Formula & Symmetry & System & Method & Remark & Result \\
\hline
Zr4CuN2 & No. 11 & W-for-Zr substitution (W_Zr) (16-fold site), 1-in-16 replacement & HISS & - & density of electronic states g(E) within roughly 0.4 eV on either side of the Fermi level 0.270 states/eV per atom \\
Cu2Ti3CrS8 & No. 166 & Sb-for-S substitution (Sb_S) (next to 1 Cu and 3 Ti), 1-in-16 replacement & DFT-r2SCAN & not the ground state & density of electronic states g(E) within roughly 0.4 eV on either side of the Fermi level 0.365 states/eV per atom; largest local magnetic moment (spin contribution) 2.885 μB \\
YScAuAg & No. 216 & neutral O in an interstitial position (O_i), 32-atom supercell & r2SCAN+D3(BJ)-ATM & - & density of electronic states g(E) within roughly 0.4 eV on either side of the Fermi level 0.642 states/eV per atom \\
Y2Cu2GeSn & P3m1 & - & BEEF-vdW & doubtful & density of electronic states g(E) within roughly 0.4 eV on either side of the Fermi level 0.217 states/eV per atom \\
Cs2TaClBr5 & No. 107 & - & DFT-HSE06 & - & density of electronic states g(E) within roughly 0.4 eV on either side of the Fermi level 0.425 states/eV per atom \\
HfTa2Nb5N8 & No. 1 & neutral N vacancy (V_N) (site 2 of 8), 32-atom supercell & DFT-HSE06 & - & density of electronic states g(E) within roughly 0.4 eV on either side of the Fermi level 0.196 states/eV per atom \\
Ti2Ir3Rh3 & No. 187 & vanadium-for-Ti substitution (site 2 of 2), 1-in-6 replacement & DFT-HSE06 & - & density of electronic states g(E) within roughly 0.4 eV on either side of the Fermi level 0.562 states/eV per atom \\
Hf2Cu3Ga & No. 69 & neutral Hf vacancy (V_Hf) (next to 8 Cu, 4 Ga and 2 Hf), 36-atom supercell & BEEF-vdW & - & density of electronic states g(E) within roughly 0.4 eV on either side of the Fermi level 0.679 states/eV per atom \\
LaY4Cu5 & No. 123 & Lu-for-Y substitution (Lu_Y) (site 2 of 2), 1-in-16 replacement & r2SCAN+SOC & - & density of electronic states g(E) within roughly 0.4 eV on either side of the Fermi level 0.687 states/eV per atom \\
Sc3Pd4Ag & No. 166 & Mg-for-Sc substitution (Mg_Sc) (8-fold site), 1-in-12 replacement & DFT-PBEsol & - & density of electronic states g(E) within roughly 0.4 eV on either side of the Fermi level 0.591 states/eV per atom \\
Y2AgSn & No. 123 & Li-for-Ag substitution (Li_Ag), 1-in-8 replacement & DFT-r2SCAN & - & density of electronic states g(E) within roughly 0.4 eV on either side of the Fermi level 0.705 states/eV per atom \\
CrIr & No. 187 & Rh-for-Ir substitution (Rh_Ir), 1-in-18 replacement & HSEsol & - & density of electronic states g(E) within roughly 0.4 eV on either side of the Fermi level 0.654 states/eV per atom \\
V6Cr7 & No. 166 & Mo-for-vanadium substitution (Mo_V) (15-fold site), 1-in-24 replacement & r2SCAN+rVV10 & - & density of electronic states g(E) within roughly 0.4 eV on either side of the Fermi level 0.967 states/eV per atom \\
Ir2CoNiAl4 & No. 123 & - & DFT-PBEsol & - & density of electronic states g(E) within roughly 0.4 eV on either side of the Fermi level 0.413 states/eV per atom; degree of spin polarisation around E_F 4.26 %; largest local magnetic moment (spin contribution) 0.260 μB \\
LaPdGeN & No. 129 & C-for-N substitution (C_N), 1-in-8 replacement & r2SCAN+rVV10 & - & density of electronic states g(E) within roughly 0.4 eV on either side of the Fermi level 0.358 states/eV per atom \\
Sr2CaAg2Al7 & No. 12 & neutral Al vacancy (V_Al) (site 1 of 3), 36-atom supercell & HSE12s & - & density of electronic states g(E) within roughly 0.4 eV on either side of the Fermi level 0.378 states/eV per atom \\